AlH(CH3)F adsorbed on Al/Rh-terminated RhAl(110) by rev-vdW-DF2 → intra-adsorbate Al–F bond length 1.83 Å, intra-adsorbate Al–H bond length 2.01 Å